Simulation summary

monoclinic RbTi5Se8 (rubidium titanium selenide) (C2/m, No. 12), neutral titanium self-interstitial, 28-atom host supercell, chemical potentials taken from the elemental phases / rev-vdW-DF2 (remark: doubtful: it includes the strain energy of another functional's geometry) / formation energy: -0.17 eV
tetragonal intermetallic Fe8Co7Ni (I4/mmm, No. 139), neutral nickel-on-cobalt antisite defect (site 3 of 4), 32-atom host supercell, chemical potentials taken from the elemental phases / r2SCAN meta-GGA / formation energy: 0.58 eV
cubic intermetallic Ti6PtIn (Pm-3, No. 200), neutral oxygen interstitial defect, 32-atom host supercell, chemical potentials taken from the elemental phases / r2SCAN meta-GGA / formation energy: -4.36 eV
tetragonal intermetallic TaV2Mn3 (P4/mmm, No. 123), neutral vanadium-site vacancy, 24-atom host supercell, chemical potentials taken from the elemental phases / AM05 (remark: doubtful: it includes the strain energy of another functional's geometry) / formation energy: 4.90 eV
orthorhombic Ca2Ni2GaC (calcium nickel gallium carbide) (Immm, No. 71), neutral calcium self-interstitial, 24-atom host supercell, chemical potentials taken from the elemental phases / mBEEF (remark: doubtful: it includes the strain energy of another functional's geometry) / formation energy: 2.89 eV
orthorhombic intermetallic Co3Ni5 (Pmm2, No. 25), neutral cobalt-site vacancy (site 3 of 3), 32-atom supercell, Co-rich conditions / DFT (PBEsol) / formation energy: 1.87 eV
monoclinic MgPbSn4Se6 (magnesium lead tin selenide) (P2/m, No. 10), neutral oxygen interstitial defect, 24-atom host supercell, chemical potentials taken from the elemental phases / r2SCAN meta-GGA / formation energy: -1.05 eV
orthorhombic intermetallic PtAu3 (Pmmm, No. 47), neutral gold-site vacancy (next to 10 Au and 2 Pt), 32-atom supercell, Pt-rich conditions / DFT (PBEsol) / formation energy: 0.96 eV
tetragonal GeSe2 (I-42d, No. 122), neutral selenium-on-germanium antisite defect, 30-atom supercell, Ge-rich conditions / r2SCAN meta-GGA / formation energy: 2.96 eV
Al8P2As3Sb3 (Cm), neutral Al vacancy (site 1 of 8), 32-atom cell, from the pure elements / r2SCAN meta-GGA / formation energy: 3.18 eV
triclinic BaAg3Sb2 (barium silver antimonide) (P-1, No. 2), neutral nitrogen interstitial defect, 24-atom host supercell, chemical potentials taken from the elemental phases / r2SCAN meta-GGA / formation energy: 1.23 eV
tetragonal BaMg4Ge3 (barium magnesium germanide) (P4/mmm, No. 123), neutral magnesium-on-germanium antisite defect (8-fold site), 32-atom host supercell, chemical potentials taken from the elemental phases / DFT-LDA (remark: doubtful: it includes the strain energy of another functional's geometry) / formation energy: 2.11 eV